Computed values

chlorinated monoclinic HfO2(-111) surface at a Cl coverage of 9.2 nm⁻², reaction Hf* + 4 Cl* + 3 Hdmae(g) → Hf vacancy + HfCl(dmae)3(g) + 3 HCl(g) (dmae = 2-dimethylaminoethoxide) at a top Hf atom (originally bonded to 4 O and 3 Cl), in-plane supercell area: 1.31 nm2
functional: HSE06-D3(BJ)//r²SCAN+rVV10
remark: r2SCAN+rVV10 missed its lab check on which materials etch; includes the strain of a crowded layer; may include a rearrangement of the surface
ΔE_overall per atom removed: 1.57 eV

doubly H-occupied O vacancy in a-InGaZnO4 (quench rate 270×10¹² K/s), avg. over sites
functional: HISS + transition-state theory with r²SCAN prefactors
remark: a learned potential made the glass; not checked against measurements; in r2SCAN it would probably ionise first at some sites
log10 of the jump rate in Hz at 100 °C, lowest-barrier H hop between metal neighbours, charge state 0: -0.5

fluorine incorporated in place of oxygen in an amorphous In-Ga-O network (In-to-Ga ratio of 2 to 1), where the host O had one 1.84 Å bond to Ga and two bonds to In of 2.11 and 2.20 Å
functional: HSE06 hybrid DFT
remark: a learned potential made the glass; not checked against measurements; one site in one model
Fermi level, counted upwards from the conduction band minimum, at which the ion takes two electrons and parts into a neutral O vacancy and a distant ion (charge +1): 0.99 eV

2H-MoS2 (P63/mmc) with 6.25% of the S atoms replaced by Se (2.3×10²¹ cm⁻³), layered crystal in bulk form, neutral dopant superlattice, r2SCAN+rVV10 cell parameters of the undoped host, SOC excluded
functional: r²SCAN on r²SCAN+rVV10 geometries
remark: not checked against measurements
M_rms·V_cell for dopant scattering of electrons (q = 1.14 Å⁻¹, states 0.02 eV from Ec): 6 eV Å³

theta-Al2O3 (C2/m), N on O's site next to a vacancy of O, charge 0, spin 1/2, on the O site with 3 Al at a mean 1.83 Å and the O site with 4 Al at a mean 1.93 Å, about Cs symmetry, nucleus: O with 3 Al at 1.76 to 1.89 Å, 3.43 Å from the atom with the most spin, mean of 2 alike
functional: PBEsol on HSE06 geometries
remark: this charge is never the stable one
¹⁷O isotropic hyperfine coupling constant: -11.3 MHz
¹⁷O dipolar hyperfine coupling T (A∥ = a_iso + 2T): -1.98 MHz
CQ(¹⁷O): 3.33 MHz
atomic spin population (Voronoi partitioning): 0.019 electrons

Ge (Fd-3m) with V on 3.12% of the Ge sites (1.4×10²¹ cm⁻³), periodic array of neutral dopants, at the undoped r2SCAN lattice, site symmetry -43m
functional: r2SCAN meta-GGA
remark: not checked against measurements
mean nearest-neighbour distance of vanadium: 2.469 Å
V off-center displacement: 0.00 Å
total magnetization per dopant atom: 2.11 Bohr magnetons
average first-shell distance around the replaced atom in the undoped lattice: 2.458 Å

(10-10) face of α-quartz SiO2 carrying 7.6 vicinal silanol groups per nm², etch step (*O)3Si(OH) + HF(g) + HF(g) → (*O)2SiF(OH) + *OH + HF(g) (HF breaking the Si-O back bond, with a second HF as the proton's relay), lateral cell size: 1.31 nm²
functional: RPBE//r²SCAN+rVV10
remark: r2SCAN+rVV10 missed its lab check on barriers
Ea (from the adsorbed state): 2.42 eV
energy of the transition state with respect to the infinitely separated reactants: 1.75 eV
Ea,rev (from an intermediate): 0.15 eV

gas-phase reaction ZnCl(OAc) → ZnCl + OAc
functional: a collision-limit estimate on CCSD(T)//PBE0-D3(BJ)
remark: not checked against measurements; the program warned about an electronic state
upper-limit estimate of log10(k∞ / s⁻¹) at T = 200 °C: -31.0
upper-limit estimate of log10(k∞ / s⁻¹) at T = 300 °C: -22.4
upper-limit estimate of log10(k∞ / s⁻¹) at T = 400 °C: -16.3

amorphous In-Ga oxide (In:Ga = 1:1), Ga atom (bonded to 5 O; 3.61 Å from the defect) at interstitial H (charge +1; as a hydroxyl; nearest metals Ga at 2.5 Å, In at 2.7 Å, In at 2.7 Å, Ga at 2.8 Å and In at 3.1 Å)
functional: r2SCAN meta-GGA
remark: such values missed their lab check; a learned potential made the glass; the sign means little, as η is near 1
nuclear quadrupole coupling constant C_Q of ⁷¹Ga: 14.0 MHz
EFG asymmetry parameter η: 0.99

a Ga vacancy near the interface of SiO2 on the polar faces of GaN, 3.9 Å into the GaN from interface 2, the N face, (000-1), of GaN against SiO2, at a site bonded to 4 N, Fermi level at the VBM of GaN, against α-Ga
functional: r2SCAN meta-GGA
remark: one site in one model; the defect moves or rebonds away from this site; not converged with the cell's size; an unsure charge correction; not checked against measurements
formation energy of the defect with charge q = +4: 6.48 eV
formation energy of the defect with charge q = +3: 6.12 eV

MgO (magnesium oxide) (#225), Os_Mg center, charge -1, spin 1/2, about D4h symmetry, nucleus: Os with 6 O at 2.19 to 2.43 Å, part of the defect and with the most spin
functional: DD-PBE0 on HSE06 geometries
remark: transition-metal guests' couplings missed their lab check; much of the isotropic part may be the PAW potential's error; the PAW potential made test molecules' isotropic parts too large; the orbital term is left out, and may be large; the isotropic part lacks core polarization
A_iso(¹⁸⁹Os): 749 MHz

the gas-phase oxidative addition Mo(CH2CHCHCH2)2 + NH3 → MoH(CH2CHCHCH2)2(NH2)
functional: transition-state theory with Eckart tunneling on PW6B95-D3(BJ)//ωB97X-D3(BJ)
remark: the same calculation in ωB97M-V missed its lab check on rates; needs a change of spin, so may be far slower; another path, which needs no crossing of spins, may set the rate; may be far slower at low pressure
log10 of the high-pressure-limit rate constant (cm³ molecule⁻¹ s⁻¹) for the singlet pathway at 100 °C: -16.7
log10 of the high-pressure-limit rate constant (cm³ molecule⁻¹ s⁻¹) for the singlet pathway at 200 °C: -16.3
log10 of the high-pressure-limit rate constant (cm³ molecule⁻¹ s⁻¹) for the singlet pathway at 300 °C: -16.1
log10 of the high-pressure-limit rate constant (cm³ molecule⁻¹ s⁻¹) for the singlet pathway at 400 °C: -15.9